* RbLiHfSe3 (Cmcm): DFT (r2SCAN) optical dielectric constant 6.20, minimum optical vibrational frequency 37 cm^-1, highest zone-centre phonon wavenumber with the longitudinal-optical (LO) correction 459 cm^-1, largest principal refractive index 2.73, largest principal component of the Born dynamical charge on hafnium 7.52 e
* NaTa3O7 (I-4m2): r2SCAN+rVV10 width of the transparency window above the lowest plasmon 1.59 eV, width of the hyperbolic energy window 1.30 eV, chroma C* 48, CIELAB lightness 64, CIELAB a* 1, CIELAB b* 48
* rhombohedral LaAlO3 (R-3c): G₀W₀@r2SCAN lowest direct E_g^QP (G0W0 from r2SCAN) 6.14 eV, smallest vertical gap minus band gap by single-shot GW on r2SCAN orbitals 0.11 eV; vs observed: band gap 5.6 eV (perovskite)
* Y2Ga3Ge3 (Amm2): r2SCAN+rVV10 D_calc 6.07 g/cm^3, formation energy ΔE_cp relative to the most competing phases 183 meV/atom, E_coh 4.15 eV atom⁻¹, N(E_F) 0.40 per eV per atom
* CsIr2As2 (I4/mmm): DFT (r2SCAN) ρ_ph(300 K) along the best-conducting direction (r2SCAN) 20.65 μΩ·cm, ρ_max/ρ_min over crystal directions in r2SCAN 5.79, phonon-limited resistivity at 77 K from the Ziman formula (r2SCAN) 5.10 μΩ·cm, r2SCAN relative temperature coefficient of the electron-phonon resistivity, d(ln ρ)/dT, at 300 K 0.36 % per K, Drude mean free time of electrons at 300 K from the r2SCAN functional 15.7 fs, r2SCAN plasma frequency 3.31 eV
* SrBe2N2 (I4/mcm): r2SCAN, of the electrons alone, at long wavelengths real part of the refractive index 2.158, double refraction 0.028
* CdUO4 (R-3m): DFT (r2SCAN) total magnetic moment per atom 0.00 Bohr magnetons per atom
* CsTaTeO6 (P312): DFT (r2SCAN) total magnetic moment per atom 0.00 Bohr magnetons per atom
* BaAl(BO3)F2 (P63/m): at 0 K, the Pockels tensor maximum r_ij^S 0.00 pm/V, largest clamped electro-optic figure of merit n³r/ε with ε along the field 0.00 pm/V, clamped n³r along the optimal direction 0.0 pm/V
* PbInNbS2 (Amm2): DFT (r2SCAN) E_f -0.82 eV atom⁻¹
* KCaICl2 (Cmcm): r2SCAN+rVV10 D_calc 2.94 g/cm^3, E_coh 3.76 eV atom⁻¹
* KNa2PO4 (Pnma): PET-MAD, harmonic, on a structure that the potential relaxed and DFT didn't frequency of the softest zone-centre optic mode with a machine-learning interatomic potential (negative when imaginary) 19 cm^-1, MLIP highest zone-center phonon frequency without the non-analytical correction 1062 cm^-1, phonon ω_min over cell-doubling q (ML potential, < 0 if imaginary) 37 cm^-1, most negative phonon frequency (MLIP, 0 if no imaginary modes) 0 cm^-1, maximum phonon frequency (machine-learning potential) 1087 cm^-1, mean phonon frequency ⟨ω⟩ (MLIP) 373 cm^-1